formula	symmetry	method	result
AuGe₁₃Si₁₇P	P1	r²SCAN	nearest neighbours (Si–P) 2.30 Å; nearest neighbours (Si–Si) 2.32 Å; nearest neighbours (Ge–P) 2.35 Å; nearest neighbours (Ge–Si) 2.35 Å; nearest neighbours (Au–Si) 2.38 Å
YCo2Al2B	P4/mmm	r²SCAN	nearest neighbours (Co–B) 1.97 Å; nearest neighbours (Co–Al) 2.41 Å; nearest neighbours (Y–B) 2.72 Å